SG4 run on orthorhombic NiAgCu6 (space group Pmm2), biaxially strained by +2% in the (010) plane finished: density of states within about 0.2 eV of the Fermi level = 0.401 states/eV per atom
vdW-DF-cx run on monoclinic ZnPb2SnTe4 (space group P2/m) finished: density of states within about 0.2 eV of the Fermi level = 0.171 states/eV per atom
LDA+SOC run on LaPdCuZn (space group R3m) finished: density of states within about 0.2 eV of the Fermi level = 0.623 states/eV per atom, mean Fermi velocity = 4.790 10⁵ m/s
HISS run on trigonal Nb2Ru3Mo4 (space group P-3m1) finished: density of states within about 0.2 eV of the Fermi level = 0.557 states/eV per atom
OFR2 run on orthorhombic Y4Al5Zn (space group Amm2) finished: density of states within about 0.2 eV of the Fermi level = 0.772 states/eV per atom
rMS-RPBEl run on monoclinic Hf2Co7 (space group C2/m) finished: density of states within about 0.2 eV of the Fermi level = 1.015 states/eV per atom, spin polarisation near the Fermi level = -53.78 %, largest spin moment on one atom = 1.526 μB
r²SCAN run on LiMgAl4 (space group F-43m) (remark: doubtful) finished: density of states within about 0.2 eV of the Fermi level = 0.550 states/eV per atom
LDA run on cubic RhCo3C (space group Pm-3m), at the lattice parameters of RhCo3N finished: density of states within about 0.2 eV of the Fermi level = 1.621 states/eV per atom, spin polarisation near the Fermi level = -29.99 %, largest spin moment on one atom = 1.171 μB
r²SCAN run on CrRu2 (space group C2/m), +2.4% biaxial strain in the (001) plane finished: density of states within about 0.2 eV of the Fermi level = 1.010 states/eV per atom, mean in-plane stress, positive in tension = 11.58 GPa
r²SCAN run on orthorhombic CuO2F (space group C2221) finished: density of states within about 0.2 eV of the Fermi level = 0.145 states/eV per atom
PBEsol+SOC run on tetragonal ScCuNiGe2 (space group I-4m2), at the lattice parameters of YCuNiGe2 finished: density of states within about 0.2 eV of the Fermi level = 0.426 states/eV per atom
LDA run on monoclinic Ta2NbVC3 (space group Cm) finished: density of states within about 0.2 eV of the Fermi level = 0.457 states/eV per atom
WC run on tetragonal Ti2MoPd (space group P4/mmm) finished: density of states within about 0.2 eV of the Fermi level = 0.691 states/eV per atom, mean Fermi velocity = 3.252 10⁵ m/s
r²SCAN run on Cu3BiSe4 (space group P-43m), on the lattice of Cu3BiS4 finished: density of states within about 0.2 eV of the Fermi level = 0.363 states/eV per atom
BLYP run on monoclinic Bi2SbS2 (space group C2/m), at the lattice parameters of Bi2AsS2 finished: density of states within about 0.2 eV of the Fermi level = 0.053 states/eV per atom
MS-PBEl run on tetragonal LaFeSi3 (space group I4mm), uniaxial strain ε = -1.5% along [110] finished: density of states within about 0.2 eV of the Fermi level = 0.438 states/eV per atom, energy relative to the unstrained cell = 2.228 meV/atom, uniaxial stress, positive in tension = -2.874 GPa
r²SCAN run on tetragonal Nb7Sn (space group I4/mmm), biaxially strained by +2.4% in the (110) plane finished: density of states within about 0.2 eV of the Fermi level = 1.152 states/eV per atom, energy relative to the unstrained cell = 13.00 meV/atom, mean in-plane stress, positive in tension = 4.311 GPa
WC+SOC run on LaTi2B2 (space group I4/mmm) finished: density of states within about 0.2 eV of the Fermi level = 0.766 states/eV per atom
MS-B86bl run on cubic Sr6In2O (space group Fm-3m), uniaxial strain ε = +0.5% along [111] finished: density of states within about 0.2 eV of the Fermi level = 1.150 states/eV per atom
v2-sregTM run on orthorhombic RaSr2PdO5 (space group Immm) finished: density of states within about 0.2 eV of the Fermi level = 0.247 states/eV per atom
r2SCAN+SOC run on VCoGe2 (space group P4/nmm), -1% biaxial strain in the (001) plane finished: density of states within about 0.2 eV of the Fermi level = 0.695 states/eV per atom
HSE03 run on tetragonal Co3Pt4Cu (space group P4/mmm) finished: density of states within about 0.2 eV of the Fermi level = 0.413 states/eV per atom, spin polarisation near the Fermi level = -40.52 %, largest spin moment on one atom = 2.470 μB
HISS run on orthorhombic ScGe2 (space group Cmcm), strained +2.25% in shear between [100] and [001] finished: density of states within about 0.2 eV of the Fermi level = 0.305 states/eV per atom, energy relative to the unstrained cell = 2.502 meV/atom, shear stress = 1.985 GPa
r²SCAN run on trigonal W2VCo2Si4 (space group P3m1) finished: density of states within about 0.2 eV of the Fermi level = 0.263 states/eV per atom
HSE06 run on hexagonal Cd4Pd2GaAl (space group P-6m2), at the lattice parameters of Mg4Pd2GaAl finished: density of states within about 0.2 eV of the Fermi level = 0.186 states/eV per atom
HSE06 run on tetragonal Ru2NiPdSi2 (space group P4/mmm) finished: density of states within about 0.2 eV of the Fermi level = 0.426 states/eV per atom, shear modulus (Hill average) = 83.76 GPa, Young's modulus (Hill average) = 221.9 GPa, elastic constant C11 = 313.7 GPa, elastic constant C12 = 174.9 GPa, elastic constant C13 = 147.6 GPa
PBEsol+SOC run on orthorhombic NiAu2 (space group Cmmm) finished: density of states within about 0.2 eV of the Fermi level = 1.031 states/eV per atom
TM run on monoclinic ZrTaSnS6 (space group Cm), (001)-plane biaxial strain: +1%, cell clamped out of plane finished: density of states within about 0.2 eV of the Fermi level = 0.274 states/eV per atom
r²SCAN run on TiS (space group P-6m2) finished: density of states within about 0.2 eV of the Fermi level = 0.163 states/eV per atom, mean Fermi velocity = 2.536 10⁵ m/s
HSE06 run on tetragonal HfCu2Zn (space group P4/mmm) finished: density of states within about 0.2 eV of the Fermi level = 0.534 states/eV per atom, mean Fermi velocity = 5.498 10⁵ m/s, elastic constant C11 = 109.5 GPa, elastic constant C12 = 111.7 GPa, elastic constant C13 = 108.4 GPa, elastic constant C33 = 149.1 GPa
AM05 run on cubic NbO (space group Pm-3m), strained +4.5% in shear between [001] and [110] finished: density of states within about 0.2 eV of the Fermi level = 0.400 states/eV per atom, energy relative to the unstrained cell = 8.829 meV/atom, shear stress = 5.060 GPa
r2SCAN+SOC run on monoclinic MgCu2Zn6 (space group C2/m) finished: density of states within about 0.2 eV of the Fermi level = 0.222 states/eV per atom